Calculated properties

Crystal & Space group & System & Method & Remark & Result \\
\hline
In-Ga-Zn oxide (amorphous, 4:1:1 metal atomic ratio) & - & 11 non-hydroxyl O atoms (those within 4 Å of the defect) at interstitial H (charge -1; as a hydroxyl; nearest metals Ga at 2.3 Å, In at 2.4 Å, In at 2.6 Å, Zn at 2.7 Å and In at 2.7 Å) & r2SCAN & not checked against measurements; a learned potential made the glass; metals trap two of the electrons, and in HSE06 such forms are almost never as stable as charge +1; without the cell's charged background, about 0.2 eV higher per unit of positive charge & mean initial-state O 1s binding-energy shift (relative to the same atoms without the defect) -0.03 eV \\
gaseous BeF2 & - & name: beryllium difluoride & ωB97M-V without VV10//ωB97X-D3(BJ) & - & dipole moment 0.00 D \\
Si(110), with one H on each top Si atom & - & etch step (*Si)(*SiH)2Si(OH) + H2O(g) → (*Si)(*SiH)Si(OH)2 + *SiH2 (H2O breaking the Si-Si chain bond), 1.25 nm² cell & transition-state theory on HSE06-D3(BJ)//r2SCAN+rVV10 with a CCSD(T) cluster correction & r2SCAN+rVV10 missed its lab check on barriers & log10 of the rate of crossing the barrier in s⁻¹ (from the gas at 1 Torr, per free site, 25 °C) -33.3; log10 of the rate of crossing the barrier in s⁻¹ (from the gas at 1 Torr, per free site, 250 °C) -18.1; log10 of the rate of crossing the barrier in s⁻¹ (from the gas at 1 Torr, per free site, 600 °C) -9.9; log10 of the rate constant of crossing the barrier in s⁻¹ (from the adsorbed state, 25 °C) -28.3; log10 of the rate constant of crossing the barrier in s⁻¹ (from the adsorbed state, 250 °C) -11.4; log10 of the rate constant of crossing the barrier in s⁻¹ (from the adsorbed state, 600 °C) -2.4 \\
polar orthorhombic (Pca21) ZrO2 with Ga on 6.25% of the cation sites and compensating vacancies on 1.56% of the O sites & - & (001) film at -2% biaxial strain, one quasi-random Zr30Ga2O63 cell, single domain, axis 1 the long one and 3 along the polarization as counted from fluorite & PBEsol & not checked against measurements; functionals disagree widely & piezoelectric constant e33 -0.34 C/m² \\
zinc blende indium monoarsenide & F-43m & arsenic monovacancy (V_As), charge state +3, free-carrier scattering neglected, defect concentration 1 × 10²⁰ cm⁻³ & HSE06 (partly with r2SCAN force constants) + T-matrix and Boltzmann transport & the same calculation in r2SCAN missed its lab check on dopants that give free carriers; the defect's scattering is probably a little low; a lower structure may have been missed; this charge state may not be the stable one & reduction of the lattice thermal conductivity at 300 K 66 %; added thermal resistivity at 300 K 71 m K/kW \\
TiCl$_4$ on GaN(0001) with 75% of top Ga sites capped by NH$_2$ and 25% by NH$_3$ & - & non-dissociative adsorption, θ = 0.95 nm⁻² & r2SCAN+rVV10 & the slab has an unscreened polarization field & net Bader charge on the adsorbate -0.03 e; vacuum level shift on adsorption 0.16 eV \\
O_i defect in amorphous In-Zn oxide, cation ratio In:Zn = 5:1 & - & at a site where it rests at charge 0 as a peroxide ion, with O bonded to Zn at 1.98 Å, Zn at 2.05 Å, In at 2.22 Å, and O bonded to Zn at 2.01 Å, In at 2.42 Å, In at 2.44 Å & HISS & a learned potential made the glass; not checked against measurements, and a related check on crystals missed; a single hole may be bound too weakly; one site in one model; includes a lasting rearrangement of the glass & transition level below conduction band (-1/-2) 1.27 eV; transition level above valence band (-1/-2) 1.53 eV \\
hydrogen transfer from adsorbed NHN to the N-terminated ε-TaN(10-11) surface to form adsorbed N$_2$ & - & - & harmonic transition-state theory on r2SCAN+rVV10//rev-vdW-DF2 & the same calculation in rev-vdW-DF2 missed its lab check on barriers & log10 of the forward rate constant in s⁻¹ (200 °C) -0.8; log10 of the forward rate constant in s⁻¹ (300 °C) 1.6; log10 of the forward rate constant in s⁻¹ (400 °C) 3.3; log10 of the backward rate constant in s⁻¹ (300 °C, per site at unit coverages) -2.4 \\
amorphous Ta$_2$O$_5$ with 4.7 OH/nm² & - & reaction [C2H5O]* + HfCl4 → Cl* + [C2H5O]HfCl3 at a full inhibitor layer of ethanol (bound by EtOH + OH* → C2H5O* + H2O; 4.7 per nm²), 10 Pa gas pressure, 1.27 nm² cell & transition-state theory on r2SCAN+rVV10 & not checked against measurements; from a constrained structure, not a true saddle; in the adsorbed product the ligand only bridges to the surface; one patch of a glass that a learned potential made; the products lie above the transition state; the slab has a lower form; the top may be a constrained point on the way into the layer; with estimated vibrations & log10 of the reverse rate constant in s⁻¹ (250 °C) 3.3 \\
amorphous In-Ga-Zn oxide (In:Ga:Zn = 1:1:2) & - & Zn atom (neighbours O at 1.93, 1.94, 1.94 and 2.33 Å; nearest metal Ga at 2.82 Å; 2.37 Å from the defect) at an O vacancy (charge +2; the missing O was bonded to 2 Ga and 1 Zn; nearest metals Ga at 2.1 Å, Zn at 2.4 Å, Zn at 3.1 Å, Ga at 3.2 Å and Zn at 3.5 Å) & r2SCAN ΔSCF & not checked against measurements; a learned potential made the glass; without the cell's charged background, about 0.2 eV higher per unit of positive charge & core-level Zn 2p binding-energy shift (relative to its element's mean in the defect-free film) 0.53 eV \\
a shorted capacitor of tetragonal (P4mm) PbTiO3 (001) between Pt(001) electrodes & - & 17 cation planes thick, ending in PbO, fcc Pt strained to fit the film, abrupt single-domain model, with La in place of all the outermost cations at its top interface, polarized toward the top interface & TASK on r2SCAN+rVV10 geometries & not checked against measurements; carriers spilled into the film in r2SCAN+rVV10, so barriers and fields reflect a pinned band edge, not the interface & shift of the top interface's electron barrier from the stoichiometric interface's -1.54 eV \\
amorphous SiO$_2$ with 4.1 OH/nm² & - & band of the Si-O stretch of OH bonded to Si (mixed with the motion of the slab's own bonds; the higher in wavenumber of 2 such; one mode per cell) at the reacting site before the step O-H* + Si2Cl6 → O-Si(SiCl3)Cl2* + HCl (SiCl3 = trichlorosilyl), slab model with a cell area of 1.5 nm² & PBEsol & one small patch, and a learned potential made the glass & mean length of the stretching bonds 1.629 Å \\
β-Si$_3$N$_4$(0001) surface terminated with 6.0 OH nm⁻² and 6.0 NH nm⁻² & - & reaction O-H* + Ru(PhEt)(Et-chd) → O-Ru(PhEt)(Et-chd·H)* (Ru(PhEt)(Et-chd) = (1-ethyl-1,4-cyclohexadiene)(ethylbenzene)ruthenium), 10 Pa gas pressure, 1.50 nm² cell & transition-state theory on r2SCAN+rVV10 & this method missed its lab check on sticking probabilities; a lower path may exist; the product can fall back, so it assumes a further step that takes 1 s; the slab has a lower form & log10 of the net rate per site in s⁻¹, ignoring competing reactions (150 °C) -12.9; log10 of the net rate per site in s⁻¹, ignoring competing reactions (250 °C) -13.5; log10 of the net rate per site in s⁻¹, ignoring competing reactions (350 °C) -13.9; log10 of the net rate per site in s⁻¹, ignoring competing reactions (450 °C) -14.2 \\
NO adsorbed on Ru/Si-terminated CsCl-type RuSi(110) & - & - & optB88-vdW//rev-vdW-DF2 & the same calculation in rev-vdW-DF2 missed its lab check & adsorption energy (negative if bound) -1.97 eV; formation energy (against NH3(g), H2O(g) and H2(g)) 2.13 eV \\
Al3Sc & Pm-3m & Al on Sc's site at the superlattice intrinsic stacking fault on (111), with a shift of 1/3[-1-12] & RPBE on r2SCAN geometries & not checked against measurements & segregation energy (on the site nearest the fault plane, negative if bound) -0.332 eV \\
amorphous HfO$_2$ with 6.7 OH/nm² & - & H2O adsorbed on a full inhibitor layer of pyrrole (bound by pyrrole + OH* → C4H4N* + H2O; 3.3 per nm²), 10 Pa gas pressure, 1.19 nm² cell & transition-state theory on optB88-vdW//r2SCAN+rVV10 & r2SCAN+rVV10 missed its lab check on layers' densities and losses; one patch of a glass that a learned potential made & log10 of the equilibrium fractional coverage by the intact molecule, ignoring reactions (250 °C) -3.0 \\
Al:HfO$_2$ in the antipolar Pbca phase, 6.25 cation% Al, with compensating V_O on 1.56% of O sites & - & Hf$_{30}$Al$_2$O$_{63}$ SQS supercell, one configuration, matched to the polar phase's (111) plane at +1% biaxial strain, own lowest-energy orientation & r2SCAN & not checked against measurements & energy relative to the polar Pca21 film 7.5 meV per formula unit \\
clean surface of InGaZnO$_4$ in the amorphous phase & - & O atom (bonded to C) of intact adsorbed CoCp(CO)2, adsorbed at a surface density of 0.86 × 10¹⁴ per cm² & PBEsol ΔSCF on r2SCAN+rVV10 geometries & its lab check passed, but had no case like this; one small patch, and a learned potential made the glass; a bond of the surface opens & core-level O 1s binding energy (from the vacuum level of the adsorbate-free surface, calibrated to one measured line) 539.04 eV; core-level O 1s binding-energy shift (relative to the substrate's own line) 2.96 eV \\
cubic copper (Cu) & Fm-3m & F atom adsorption on the (111) surface, F* on the hcp site in the middle of the terrace (CN = 3 to terrace Cu), one adsorbate per 7.6 Å step length, non-reconstructed (332) vicinal slab, 11.7 Å terraces, close-packed B-step with a triangular microfacet & PBEsol & - & height above the unrelaxed terrace 1.42 Å; shortest F-Cu distance 2.07 Å \\
single gas-phase pair of neutral He and Ba atoms & - & lowest state found, φ defined by V(r) = (Z_1Z_2e²/4πε_0r)φ(r) & scalar-relativistic r2SCAN & not checked against measurements & screening function (0.35 Å apart) 0.146; screening function (0.4 Å apart) 0.121; screening function (0.45 Å apart) 0.102; screening function (0.5 Å apart) 0.0873; screening function (0.6 Å apart) 0.0640; screening function (0.7 Å apart) 0.0468 \\
zinc-blende GeSi & F-43m & Sr on Ge's site & G0W0@r2SCAN + r2SCAN relaxation energies & a charge may not be stable; not converged with the cell's size; not checked against measurements & transition level above valence band (-1/-2) 0.98 eV \\
La_Hf–V_O pair at the 180° (100) DW in polar o-phase HfO$_2$ (Pca2_1) & - & no sign change of the tetragonal X$_2$⁻ mode, polar layers in register, net charge +1, defect at fractional positions (0.5, 0, 0.5) and (0.25, -0.25, 0.25) of the nonpolar parent, O site with CN = 3, wall area 51 Å² per defect, wall migration by the shift-inside path (O stays in its cation tetrahedron) & PBEsol on r2SCAN+rVV10 geometries & not checked against measurements; the defect changes its form as the wall passes; a layer can be half reversed, so the wall's places are only nominal; the wall slides freely from some places; the fixed cell favours places midway through a step; depends on the cell's width; uncorrected for its images' field, which can attract the wall & barrier for the wall to step through the defect (easier direction) 0.200 eV; barrier for the wall to step through the defect (harder direction) 0.485 eV; highest overall climb for the wall to pass the defect (easier direction) 0.671 eV; highest overall climb for the wall to pass the defect (harder direction) 1.427 eV \\
fragmentation of gas-phase GeH$_2$(SiH$_3$)⁺ to SiH$_3$⁺ and neutral GeH$_2$ & - & - & ωB97M-V//ωB97X-D3(BJ) & not checked against measurements & dissociation energy at 0 K 2.58 eV \\
the third transition state in the aqueous cleavage of the Si-O bond of Si(OH)2-O in the ring Si(OH)2O(SiH2O)4 (a cluster model of SiO2) by HF2⁻ & - & 3 further explicit waters, etchant at 1 mol/L, associative path; at this point: Si-O breaks & B3LYP-D4/C-PCM & - & Si-O distance (bond to the leaving group) 2.239 Å; magnitude of the imaginary frequency 137 cm-1 \\
free-standing SnO$_2$(100) thin film (rutile, P42/mnm, 6 cation layers) & - & 2×1 slab model with a 30 Å² cross section, 1 NH$_3$ added to each of its two faces & PBEsol on r2SCAN+rVV10 geometries & not checked against measurements; sensitive to the arrangement of H & magnitude of the difference between its faces' vacuum levels 0.00 eV \\
NO-covered Si-terminated C54-TiSi$_2$(111) & - & periodic surface cell of 1.36 square nanometres & RPBE//rev-vdW-DF2 & not checked against measurements; the surface itself rearranges; at best metastable in rev-vdW-DF2; a structure isn't fully relaxed & mean adsorption energy per adsorbate (negative if bound) (10.3 per nm²) -1.29 eV \\
cubic wolfram (W) & Im-3m & glide by [001] on the (110) slip plane & LDA on r2SCAN geometries & not checked against measurements & unstable stacking fault energy (relaxed only along the normal) 3431 mJ/m² \\
the gas-phase dissociative ionization e⁻ + (CF3)2CO → CF3CO⁺ + CF3 + 2 e⁻ & - & parent molecule: hexafluoroacetone & CCSD(T)//ωB97X-D3(BJ) & - & thermochemical threshold energy at 0 K 12.08 eV \\
the gas-phase dissociative electron attachment e⁻ + Mo(MeCp)(CO)(NO) → Mo(MeCp)(CO) + NO⁻ & - & - & PBE0-D3(BJ)//ωB97X-D3(BJ) & not checked against measurements; a ground state's spin is unsure & thermochemical threshold energy at 0 K 3.15 eV \\
substitutional copper on an tungsten site in a-Ta$_{40}$W$_{35}$Si$_{25}$ & - & mean value over the sites sampled & r2SCAN & not checked against measurements; a learned potential made the glass; only 2 sites gave a value & substitution energy (against bulk Cu and bulk W) 0.19 eV \\
gas-phase reaction SiH2Br2 → SiHBr2 + H & - & - & a collision-limit estimate on CCSD(T)//PBE0-D3(BJ) with Lindemann falloff & not checked against measurements & log10 of an upper bound on the rate constant in s⁻¹ (300 °C, in 100 Pa of N2) -19.4 \\
first transition state in the aqueous cleavage of the Si-O bond of Si(NH2)2(OH)-OSiH3 (a cluster model of silicon oxynitride) by F⁻ & - & 3 further explicit waters, etchant at 1 mol/L, associative path; at this point: Si-F forms & ωB97M-V/SMD//B3LYP-D4 & - & Si-O Wiberg bond order (bond to the leaving group) 0.67; intrinsic atomic orbital charge on the central Si 1.84 e; intrinsic atomic orbital charge on the leaving O -1.03 e; Si-F Wiberg bond order (forming bond) 0.14 \\